Crystal & Space group & System & Functional & Remark & Result \\
\hline
Y3CuAl3Si2 & No. 157 & - & HSE06 & - & DOS within ~0.4 eV of EF 0.328 states/eV per atom \\
ZrSc7Si & Fmm2 & - & PBEsol & - & DOS within ~0.4 eV of EF 1.465 states/eV per atom; mixing energy relative to Sc8Si and Zr8Si in the I4/mmm structure 1.304 meV atom⁻¹ \\
ScFe4P2 & No. 136 & substitutional Cu impurity at the Fe site, on 1 of 16 sublattice sites & HSEsol & - & DOS within ~0.4 eV of EF 0.284 states/eV per atom; spin polarization near the Fermi level -43.92 %; net magnetic moment of the simulation cell (spin only) 40.26 Bohr magnetons; largest atomic spin magnetic moment 2.953 Bohr magnetons \\
ScPtPd2 & No. 123 & neutral vacancy on the Sc sublattice, supercell size: 32 atoms & PBEsol & - & DOS within ~0.4 eV of EF 0.827 states/eV per atom \\
ScCo4Au & F-43m & - & vdW-DF2 & - & DOS within ~0.4 eV of EF 1.328 states/eV per atom; spin polarization near the Fermi level -74.37 %; largest atomic spin magnetic moment 1.518 Bohr magnetons \\
Nb6IrSn & No. 200 & substitutional Sb impurity at the Sn site, on 1 of 4 sublattice sites & r2SCAN & - & DOS within ~0.4 eV of EF 1.013 states/eV per atom \\
U2N3 & P-3m1 & W substituting for U, 1 in 12 & v2-sregTM & - & DOS within ~0.4 eV of EF 0.914 states/eV per atom; spin polarization near the Fermi level 61.78 %; net magnetic moment of the simulation cell (spin only) 17.86 Bohr magnetons; largest atomic spin magnetic moment 1.857 Bohr magnetons \\
MgAu8Al2 & No. 2 & neutral vacancy on the Al sublattice, supercell size: 33 atoms & HSE06 & - & DOS within ~0.4 eV of EF 0.235 states/eV per atom \\
Sr2Au3Zn4Al & No. 115 & neutral vacancy on the Sr sublattice, supercell size: 30 atoms & AM05 & - & DOS within ~0.4 eV of EF 0.416 states/eV per atom \\
Ba4PtPd2 & No. 122 & substitutional Au impurity at the Pt site, on 1 of 4 sublattice sites & HSE06 & - & DOS within ~0.4 eV of EF 0.474 states/eV per atom \\
TaTi2SnSe8 & No. 156 & substitutional Bi impurity at the Ti site (site 2 of 2), 25% Bi doping & LDA & - & DOS within ~0.4 eV of EF 0.436 states/eV per atom \\
Hf2V3Fe & No. 194 & - & HSEsol & - & DOS within ~0.4 eV of EF 0.640 states/eV per atom \\
SnGe6Si & Cm & - & r2SCAN & - & DOS within ~0.4 eV of EF 0.034 states/eV per atom \\
Ti5Ge3 & No. 193 & substitutional Pt impurity at the Ti site (8-fold site), on 1 of 20 sublattice sites & rev-vdW-DF2 & - & DOS within ~0.4 eV of EF 0.825 states/eV per atom \\
Sc4Pt2NiZn & R-3m & - & PBEsol & - & DOS within ~0.4 eV of EF 0.693 states/eV per atom \\
Nb3Au & No. 223 & substitutional Mo impurity at the Au site, on 1 of 8 sublattice sites & r2SCAN+rVV10 & - & DOS within ~0.4 eV of EF 1.031 states/eV per atom \\
Au4Sn3 & I-43d & Sb substituting for Sn, 1 in 12 & rev-vdW-DF2 & - & DOS within ~0.4 eV of EF 0.365 states/eV per atom \\
Co2ZrSi2 & I4/mmm & Ga substituting for Zr, 1 in 5 & AM05 & - & DOS within ~0.4 eV of EF 0.598 states/eV per atom \\
La3Pd & Cmcm & neutral Pd vacancy, 24-atom cell & r2SCAN+SOC & - & DOS within ~0.4 eV of EF 1.325 states/eV per atom \\
La2CoSi & R3m & Ca substituting for La (site 1 of 2), 1 in 14 & vdW-DF2 & - & DOS within ~0.4 eV of EF 1.131 states/eV per atom \\
Y2RuIn3 & P63/mmc & - & r2SCAN & - & DOS within ~0.4 eV of EF 0.525 states/eV per atom \\
TiMo3Al12 & No. 8 & substitutional Nb impurity at the Mo site (site 1 of 3), on 1 of 6 sublattice sites & PBEsol & doubtful: the average over energy may be far from the value at the Fermi level itself, and can even change the other way & DOS within ~0.4 eV of EF 0.397 states/eV per atom \\
WRu3Ge4 & No. 146 & - & optB88-vdW & - & DOS within ~0.4 eV of EF 0.619 states/eV per atom \\
Ba2As & No. 62 & substitutional Ge impurity at the As site, on 1 of 8 sublattice sites & r2SCAN+SOC & - & DOS within ~0.4 eV of EF 0.686 states/eV per atom \\